DFT results

We ran GGA-PBE on iron cobalt nitride (Fe2Co2N) (space group P4/mmm) and found that its net moment is 1.60 μB per atom.